r2SCAN+rVV10 run on amorphous SiO2 with 4.1 OH per nm², reaction O-[C3H9Si]* + Si2Cl6 → O-Si(SiCl3)Cl2* + [C3H9Si]Cl at a full inhibitor layer of (dimethylamino)trimethylsilane (bound by SiMe3(NMe2) + H* → SiC3H9* + C2H7N; 2.8 per nm²), 1.45 nm² cell (remark: an unconfirmed saddle; one patch of a glass that a learned potential made; the slab has a lower form) finished: Bader charge of the reacting O atom at the transition state = -1.66 e, Bader charge of the reacting Cl atom at the transition state = -0.73 e